Calculated properties

Compound & Case & Functional & Partial charge on Ge from IAO population analysis [e] & Average IAO charge per F ligand [e] & Partial charge of the oxo oxygen in the intrinsic atomic orbital basis [e] \\
\hline
[GeOF$_2$]²⁻(aq) & trigonal pyramid, spin singlet & ωB97M-V/SMD//B3LYP-D4 with no outer waters & 0.70 & -0.71 & -1.28 \\